First-principles data

When a surface Hf atom (bonded to 6 O, and to Cl of the adsorbate; 1.9 Å below the adsorbate-free surface's top heavy atom; one of 2 alike) beside the adsorbed product of the step O-MoCl4* + H2O → O-MoCl3(OH)* + HCl (earlier: MoCl5 binds at O-H and loses Cl as HCl) on hydroxylated m-HfO2(-111) with terminal and bridging OH coverages of 2.3 and 2.3 nm⁻² (adsorption density 0.76 nm⁻²) is calculated with PBEsol ΔSCF on r2SCAN+rVV10 geometries (remark: its lab check passed, but had no case like this; the product may have lower forms; less sure for a transition metal in a compound), the core-level Hf 4f7/2 binding-energy shift (relative to the substrate's own line) is 0.08 eV.